First-principles data

rVV10 gives Ag2WSe4 (space group I-42m) a lowest ω_opt(Γ) (< 0 if imaginary) of 37.87 cm⁻¹.
r²SCAN predicts that a neutral H interstitial in Fe13Ga9 (space group C2/m) (44-atom cell) has a density of electronic states g(E) within roughly 0.4 eV on either side of the Fermi level of 0.476 states/eV per atom, a spin polarisation near the Fermi level of -36.81 %, a net spin magnetic moment per cell of 64.62 μ_B and a maximum spin magnetic moment on a single atom of 2.794 μ_B.
r²SCAN gives a neutral Ge-on-N antisite in Ta3GeN (space group Cmcm) (30-atom cell) a density of electronic states g(E) within roughly 0.4 eV on either side of the Fermi level of 0.404 states/eV per atom.
PBEsol gives neutral Va_P (site 1 of 3) in ordered GaP₀.₃₇₅As₀.₆₂₅ (space group Cm) (vs. pure elements, 32 atoms/cell) a formation enthalpy of 2.98 eV.
HSEsol predicts that MgInBr₃ (space group Pnma) has a calculated lowest direct band-gap energy E_dir of 3.072 eV.
r²SCAN predicts that the (101) ScW surface (space group P4/nmm) (film 11.8 angstroms in thickness) has a WF of 3.91 eV.
N12 gives Ra_Rb (site 1 of 2) in hexagonal Rb₂GeF₆ (space group P6₃mc) (1/8 substitution) (remark: doubtful: the moment doesn't fit the electron count, so bands are partly filled on this k-mesh) a net spin magnetic moment per cell of 0.889 μ_B and a maximum spin magnetic moment on a single atom of 0.318 μ_B.
r²SCAN gives CaLaAgTe3 (space group P21/m) an average bond length from Ca to its 6 closest atoms of 3.175 angstrom.
HSE06 gives the (001) Ni₄CuSe₈ surface (space group F-43m) (film 14.8 angstroms in thickness) (remark: doubtful) a WF of 5.49 eV.
HSE06 predicts that Mn_Ti (site 1 of 2) in Ti₄ZnInO₂ (space group P-6m2) (1/16 substitution) (remark: doubtful: the cells may be in different spin or electronic states, so their differences needn't come from the stated change) has a substitution energy of 0.77 eV.
r²SCAN gives Cr_Ti in corundum-type Ti₂O₃ (space group R-3c) (25% Cr doping) (remark: doubtful) a maximum spin magnetic moment on a single atom of 2.402 μ_B.
HSE06 gives a neutral Zn-on-Cd antisite (site 2 of 4) in MgCd4Zn3O8 (space group P3m1) (48-atom cell, from the pure elements) (remark: doubtful: it includes the strain energy of another functional's geometry) a formation enthalpy of -1.21 eV.
r²SCAN gives AuAlS₂ (space group P4₂/m) a unit cell dimension a of 5.982 angstrom and a lattice parameter c of 6.031 angstrom.
LDA predicts that the (001) CsTl₄I₅ surface (space group Immm) (film 12.5 angstroms in thickness) (remark: doubtful: it includes the strain energy of another functional's geometry) has an E_surf of 0.26 J/m2.
r²SCAN gives neutral Va_Sr in SrCa₆Mg₂ (space group P4/mmm) (36-atom simulation cell) a mean radial displacement of the defect's first coordination shell (positive outward) of 0.068 angstrom and a greatest distance moved by any host atom of 0.136 angstrom.
r²SCAN predicts that a neutral H interstitial in WSi2C3 (space group P3m1) (24-atom cell) has a density of electronic states g(E) within roughly 0.4 eV on either side of the Fermi level of 0.259 states/eV per atom.
PBEsol gives RhZn₂Ga (space group P6₃/mmc) a single-crystal elastic constant C33 of 179.9 GPa, a single-crystal elastic constant C44 of 35.35 GPa, a polycrystalline Poisson's ratio ν (Hill average) of 0.351, a polycrystalline longitudinal sound velocity of 4.765 km/s, a transverse sound velocity v_t of the polycrystalline aggregate of 2.285 km/s and a Debye characteristic temperature from elastic data of 310.7 K.
PBEsol predicts that Co₃LiGa₂ (space group P4/mmm) has a calculated E_g of 0.00 eV.
optB88-vdW gives I substituting for S (site 1 of 3) in MoSTe (space group P3m1) (1 in 12) a calculated gap between the highest occupied and lowest unoccupied levels of 0.000 eV.
HSE06 gives the (010) wolframite-type MgMoO₄ surface (film 5.7 angstroms in thickness) an E_surf of 0.40 J/m2.
PBEsol predicts that neutral Va_Mg (next to 12 Cu, 1 In and 3 Mg) in Mg₃Cu₈In (space group Cm) (36-atom simulation cell) has a mean radial displacement of the defect's first coordination shell (positive outward) of -0.032 angstrom and a greatest distance moved by any host atom of 0.280 angstrom.
HSE12s gives neutral Va_Te (site 1 of 2) in ScInTe₂ (space group R3m) (28-atom simulation cell) (remark: doubtful: the average over energy may be far from the value at the Fermi level itself, and can even change the other way) a density of electronic states g(E) within roughly 0.4 eV on either side of the Fermi level of 0.117 states/eV per atom.
PBEsol predicts that Rh_W (6-fold site) in La₂W₂O₉ (space group P-1) (1/4 substitution) has a calculated gap between the highest occupied and lowest unoccupied levels of 0.460 eV.
rev-vdW-DF2 gives the (11-20) Cu₃Al surface (space group P3m1) (film 6.6 angstroms in thickness) (remark: doubtful: it includes the strain energy of another functional's geometry) an E_surf of 1.43 J/m2.